First-principles data

InNi2Y4Si4 (#12) by r2SCAN => Re(ε) at 633 nm 4.8, imaginary dielectric function ε2(633 nm) 21